Computed values

r2SCAN+U ΔSCF, scaled to measurement run on H₂₆Mg₇Sr₆ in C2/m finished: estimated energy of Eu²⁺'s lowest 4f-5d absorption = 2.39 eV
r2SCAN+U ΔSCF, scaled to measurement run on K₂SiS₃ (potassium metathiosilicate) in C2/m finished: estimated energy of Eu²⁺'s lowest 4f-5d absorption = 2.53 eV
r2SCAN+U ΔSCF, scaled to measurement run on KMgP in P4/nmm finished: estimated energy of Eu²⁺'s lowest 4f-5d absorption = 2.58 eV
r2SCAN+U ΔSCF estimate, scaled to measurement run on AlK₄NaO₄ in I222, site: K finished: estimated energy of Eu²⁺'s lowest 4f-5d absorption = 1.99 eV
r2SCAN+U ΔSCF, scaled to measurement run on AlK₃O₃ in C2/m finished: estimated energy of Eu²⁺'s lowest 4f-5d absorption = 2.41 eV